SOGGA11 gives the cadmium mercury zinc telluride CdHgZn$_2$Te$_4$ (space group #115) (remark: doubtful: it includes the strain energy of another functional's geometry) a formation energy of -0.40 eV atom⁻¹.
DFT-r2SCAN predicts that Co2Ni4Cu3Pt (space group C2) has a formation energy of 0.02 eV atom⁻¹.
DFT-PBEsol predicts that Cd$_3$HgSSe$_3$ (space group #38) has a formation energy of -0.48 eV atom⁻¹.
DFT (LDA) predicts that Mg2Zn3SSe4 (space group Cm) (remark: doubtful: it includes the strain energy of another functional's geometry) has a formation energy of -0.92 eV atom⁻¹.